Simulation summary

InCl3, sheet, on the lattice of InBr3 by DFT-PBEsol (remark: without LO-TO splitting) -> highest-frequency Γ mode without LO–TO splitting 275 1/cm